First-principles data

- tin(IV) sulfite [Pa-3], no spin: r²SCAN formation energy -1.34 eV/atom
- BaCdOTe [P4/nmm]: HSE06+D3 formation energy -1.44 eV/atom
- Ca3Li2P4Zn2 [P-3m1]: r2SCAN+rVV10 formation energy -1.01 eV/atom
- Li2Ni12P7 [P-6]: r²SCAN formation energy -0.61 eV/atom
- Nb2SnB [P63/mmc]: r²SCAN formation energy -0.48 eV/atom
- AuCu7Ga8O16 [C2/m]: r2SCANh formation energy -1.52 eV/atom
- AsCa8Nb7O32 [P1]: r²SCAN formation energy -2.75 eV/atom
- Ga2GeRh5 [Pbam]: r²SCAN formation energy -0.56 eV/atom
- Bi2Ga4S9 [P2_1/m], no spin: r2SCAN+rVV10 formation energy -0.62 eV/atom
- AgAl15Mg8O32 [R-3m]: r²SCAN formation energy -3.09 eV/atom
- C3Cl4NSc8 [R-3m], no spin: r²SCAN formation energy -1.51 eV/atom
- La2C2Se [C2/c]: PBEsol formation energy -0.93 eV/atom